Computed values

According to HSE06 on r²SCAN geometries, an O atom (bonded to 2 In, 1 Ga and 1 Zn; 3.75 Å from the defect) at an O vacancy (charge +2; the missing O was bonded to 1 Ga and 3 Zn; nearest metals Zn at 2.1 Å, Zn at 2.6 Å, Zn at 2.7 Å, Ga at 2.9 Å and In at 3.5 Å) in non-crystalline InGaZnO<sub>4</sub> (remark: such values missed their lab check; a learned potential made the glass) has a C_Q (e²qQ/h) of ¹⁷O of 3.12 MHz. According to DFT (r2SCAN), an O atom (bonded to 3 In and 1 Zn at 2.00 to 2.31 Å) in non-crystalline In–Ga–Zn oxide with [In]:[Ga]:[Zn] = 1:1:2 (non-defective cell, melt-quench realization 4) (remark: such values missed their lab check; a learned potential made the glass) has a C_Q (e²qQ/h) of ¹⁷O of -3.30 MHz and an electric-field-gradient (EFG) asymmetry η of 0.63. At the LAK on r²SCAN geometries level, an O atom (bonded to 4 In; 3.22 Å from the defect) at interstitial H (charge -1; as H on metal; nearest metals Zn at 1.6 Å, In at 1.9 Å, Zn at 2.4 Å, Zn at 2.7 Å and In at 2.8 Å) in amorphous In-Zn oxide (In:Zn = 1:1) (remark: such values missed their lab check; a learned potential made the glass; usually not the lowest form at this charge) shows a C_Q (e²qQ/h) of ¹⁷O of -3.06 MHz. According to DFT (r2SCAN), an O atom (bonded to 1 In, 1 Ga and 2 Zn; 2.98 Å from the defect) at an O vacancy (charge 0; the missing O was bonded to 1 In, 1 Ga and 1 Zn; nearest metals In at 1.9 Å, Zn at 2.0 Å, Ga at 2.0 Å, Zn at 3.2 Å and Zn at 3.3 Å) in non-crystalline In–Ga–Zn oxide with [In]:[Ga]:[Zn] = 1:1:4 (remark: such values missed their lab check; a learned potential made the glass; it may ionize in a larger cell) has a C_Q (e²qQ/h) of ¹⁷O of 2.26 MHz and an electric-field-gradient (EFG) asymmetry η of 0.58. According to r²SCAN with semicore states, an O atom (bonded to 2 In, 1 Ga and 1 Zn at 2.00 to 2.32 Å) in non-crystalline In–Ga–Zn oxide with [In]:[Ga]:[Zn] = 2:3:1 (non-defective cell, melt-quench realization 2) (remark: such values missed their lab check; a learned potential made the glass) has a C_Q (e²qQ/h) of ¹⁷O of -2.95 MHz. According to DFT (r2SCAN), an O atom (bonded to 2 In and 1 Ga; 2.85 Å from the defect) at an O vacancy holding one H (charge -1; as H on metal; the missing O was bonded to 3 In and 1 Ga; nearest metals Ga at 2.3 Å, In at 2.3 Å, In at 2.4 Å, In at 2.5 Å and Zn at 3.1 Å) in non-crystalline In–Ga–Zn oxide with [In]:[Ga]:[Zn] = 1:2:1 (remark: such values missed their lab check; a learned potential made the glass; it may ionize in a larger cell; metals trap two of the electrons, and in HSE06 such forms are almost never as stable as charge +1; includes a lasting rearrangement of the glass) has a C_Q (e²qQ/h) of ¹⁷O of -4.92 MHz and an electric-field-gradient (EFG) asymmetry η of 0.87. According to HSE06 on r²SCAN geometries, an O atom (bonded to 3 In; 3.41 Å from the defect) at interstitial H (charge -1; as H on metal; nearest metals In at 2.1 Å, In at 2.2 Å, In at 2.2 Å, In at 2.9 Å and Zn at 2.9 Å) in non-crystalline In–Ga–Zn oxide with [In]:[Ga]:[Zn] = 5:1:6 (remark: such values missed their lab check; a learned potential made the glass; usually not the lowest form at this charge) has a C_Q (e²qQ/h) of ¹⁷O of 3.40 MHz. At the DFT (r2SCAN) level, an O atom (bonded to 1 Ga and 3 Zn; 2.98 Å from the defect) at an O vacancy (charge 0; the missing O was bonded to 4 Zn; nearest metals Zn at 1.6 Å, Zn at 1.7 Å, Zn at 1.8 Å, Zn at 1.9 Å and Zn at 2.7 Å) in non-crystalline In–Ga–Zn oxide with [In]:[Ga]:[Zn] = 1:3:6 (remark: such values missed their lab check; a learned potential made the glass) shows a C_Q (e²qQ/h) of ¹⁷O of 2.85 MHz and an electric-field-gradient (EFG) asymmetry η of 0.67.